GGA-PBEsol gives monoclinic K₂LuAlO₄ (space group P2/m) a polycrystalline transverse sound velocity of 3.410 km s⁻¹ and a Debye temperature from elastic wave velocities of 477.7 K.
SevenNet-0 (machine-learned potential) predicts that orthorhombic V₃Mn₆Al₂Ga (space group Immm) has a polycrystalline transverse sound velocity of 2.199 km s⁻¹ and a Debye temperature from elastic wave velocities of 321.4 K.
PET-OMat-S (machine-learned potential) gives Sc3Ir3Co3Al2In (space group Imm2) a polycrystalline transverse sound velocity of 2.780 km s⁻¹ and a Debye temperature from elastic wave velocities of 375.1 K.
GGA-PBEsol predicts that monoclinic Sr₂LaNbO₆ (space group C2/m) has a polycrystalline transverse sound velocity of 2.880 km s⁻¹ and a Debye temperature from elastic wave velocities of 391.3 K.